Task: estimate the AM05 result for Va_Sb× in tetragonal GaB4P4Sb (I-4, no. 82) (40-site supercell, all Δμ = 0 relative to the elemental phases) (remark: doubtful: it includes the strain energy of another functional's geometry).
Answer: formation enthalpy 4.03 eV